Computed values

1. HfS2 (space group Pa-3): PBE+D3(BJ) transverse acoustic velocity vT in polycrystalline form 2.474 km s⁻¹, Debye characteristic temperature from elastic data 303.4 K